{"compound": "trigonal Hf2ZrRu3", "space_group": "#164", "method": "r²SCAN", "⟨q_Bader⟩(Hf) [e]": 1.56, "⟨q_Bader⟩(Zr) [e]": 1.58, "⟨q_Bader⟩(Ru) [e]": -1.57}
{"compound": "ZrFe2Pd8", "space_group": "C2/m", "method": "r²SCAN", "⟨q_Bader⟩(Zr) [e]": 1.82, "⟨q_Bader⟩(Fe) [e]": 0.78, "⟨q_Bader⟩(Pd) [e]": -0.42}
{"compound": "monoclinic Li2CaAt4", "space_group": "#12", "method": "r2SCAN+rVV10", "⟨q_Bader⟩(Li) [e]": 0.90, "⟨q_Bader⟩(Ca) [e]": 1.49, "⟨q_Bader⟩(At) [e]": -0.82}
{"compound": "orthorhombic LaMgCo", "space_group": "#63", "method": "r²SCAN", "⟨q_Bader⟩(La) [e]": 1.14, "⟨q_Bader⟩(Mg) [e]": 0.08, "⟨q_Bader⟩(Co) [e]": -1.22}